Task: estimate the r2SCAN + spin-orbit coupling result for mobile holes (h⁺) in sanmartinite (zinc tungstate).
Answer: Seebeck coefficient at 600 K and a carrier concentration of 1e+18 cm⁻³ 810 uV/K, Seebeck coefficient at 600 K and a carrier concentration of 1e+19 cm⁻³ 612 uV/K, Seebeck coefficient at 600 K and a carrier concentration of 1e+20 cm⁻³ 414 uV/K and Seebeck coefficient at 600 K and a carrier concentration of 1e+21 cm⁻³ 218 uV/K

Q: What does HSE06 + spin-orbit coupling give for mobile holes (h⁺) in Al3GaO6 [No. 148]?
A: The Seebeck coefficient at 600 K and a carrier concentration of 1e+18 cm⁻³ is 835 uV/K, the Seebeck coefficient at 600 K and a carrier concentration of 1e+19 cm⁻³ is 636 uV/K, the Seebeck coefficient at 600 K and a carrier concentration of 1e+20 cm⁻³ is 438 uV/K and the Seebeck coefficient at 600 K and a carrier concentration of 1e+21 cm⁻³ is 241 uV/K.